First-principles data

Si2N2O (Cmc21), C on N's site next to P on Si's site, charge -1, spin 1/2, about C1 symmetry, nucleus: C with 1 P at 1.71 Å and 2 Si at 1.77 Å, part of the defect, 1.71 Å from the atom with the most spin by DD-PBE0 on HSE06 geometries (remark: this charge is never the stable one) → ¹³C isotropic hyperfine parameter a_iso 5.88 MHz, anisotropic ¹³C HFC A_aniso (A∥ = A_iso + 2A_aniso) 1.71 MHz, spin-up minus spin-down electron count in the atom's Voronoi cell 0.016 electrons
carbon (Fd-3m, no. 227), nearest-neighbor O_C–Mg_C pair, charge +1, spin 3/2, about Cs symmetry, nucleus: C with 3 C at 1.49 to 1.50 Å and 1 Mg at 2.35 Å, with the most spin by PBEsol on HSE06 geometries (remark: the ground state is unsure) → ¹³C isotropic hyperfine parameter a_iso 32.5 MHz, anisotropic ¹³C HFC A_aniso (A∥ = A_iso + 2A_aniso) 22.9 MHz, spin-up minus spin-down electron count in the atom's Voronoi cell 0.580 electrons
4H-silicon carbide, nearest-neighbor C_i–S_C pair, 4H polytype, charge +1, spin 1/2, on the hexagonal site of C, about C1 symmetry, nucleus: C with 4 Si at 1.86 to 1.89 Å, 2.91 Å from the atom with the most spin by PBEsol on HSE06 geometries → ¹³C isotropic hyperfine parameter a_iso 21.9 MHz, anisotropic ¹³C HFC A_aniso (A∥ = A_iso + 2A_aniso) 2.71 MHz, spin-up minus spin-down electron count in the atom's Voronoi cell 0.027 electrons
h-BN (P63/mmc), C on B's site next to C on N's site, at the measured lattice, charge -1, spin 1/2, about C2v symmetry, nucleus: C with 1 C at 1.40 Å and 2 B at 1.48 Å, part of the defect, 1.4 Å from the atom with the most spin by PBEsol on HSE06 geometries → ¹³C isotropic hyperfine parameter a_iso -16.1 MHz, anisotropic ¹³C HFC A_aniso (A∥ = A_iso + 2A_aniso) 0.26 MHz, spin-up minus spin-down electron count in the atom's Voronoi cell 0.022 electrons
α-aluminium oxide, nearest-neighbor Ge_Al–C_Al pair, charge -1, spin 1/2, about C3 symmetry, nucleus: C with 3 O at 1.41 Å and 1 Ge at 1.91 Å, part of the defect, 1.91 Å from the atom with the most spin by DD-PBE0 on HSE06 geometries (remark: this charge is never the stable one) → ¹³C isotropic hyperfine parameter a_iso 24.3 MHz, anisotropic ¹³C HFC A_aniso (A∥ = A_iso + 2A_aniso) 3.60 MHz, spin-up minus spin-down electron count in the atom's Voronoi cell 0.024 electrons
aluminum nitride, nearest-neighbor C_N–Be_Al pair, charge -1, spin 1/2, about C3v symmetry, nucleus: C with 3 Al at 1.90 Å, part of the defect and with the most spin by PBEsol on HSE06 geometries → ¹³C isotropic hyperfine parameter a_iso 41.2 MHz, anisotropic ¹³C HFC A_aniso (A∥ = A_iso + 2A_aniso) 50.8 MHz, spin-up minus spin-down electron count in the atom's Voronoi cell 0.595 electrons